Task: estimate the DFT-r2SCAN result for Pd4PbSb3 (Imm2).
Answer: K0 108 GPa